The ligand transfer F* + PCl3 → Cl* + PFCl2, which hands Cl to a top Ga atom (originally bonded to 3 F and 2 O) on fluorinated β-Ga2O3(010) with 11.6×10¹⁴ F/cm² (1.37 nm² slab cell) was studied in r2SCAN+rVV10 (remark: the surface is metastable, as it has a lower form), where its length of the new Cl-Ga bond in the product equals 2.33 Å. Within PBE0-D3(BJ)/SMD//B3LYP-D4, the aqueous cleavage of the Si-O bond of Si-OH at a corner of the cube Si8O12, whose other corners bear H (a cluster model of SiO2) by water (helped by H3PO4) (with 3 extra explicit water molecules and 1 M etchant, via an associative route) (remark: this method missed its lab check; a structure keeps a stray imaginary mode) is found to have a Gibbs energy of the intermediate relative to the separated reactants (adduct, 25 °C) of 63.4 kJ/mol. Within HSE06 at r2SCAN's lattice, the complex formed by a substitutional N impurity at the O site and a H interstitial in rutile GeO2 (defect charge 0, Cs point symmetry) is found to have a distance H···O (to the nearest acceptor that the defect's H faces) of 1.979 Å and a bond length N-H (at the defect) of 1.018 Å. the gas-phase protolysis ReF6 + CH3OH → Re(CH3O)F5 + HF was studied in PW6B95-D3(BJ)//ωB97X-D3(BJ) (remark: the same calculation in ωB97M-V missed its lab check on activation energies; strong spin-orbit coupling is left out), where its activation enthalpy at 298 K (from separated reactants, doublet path) equals 32.4 kJ/mol.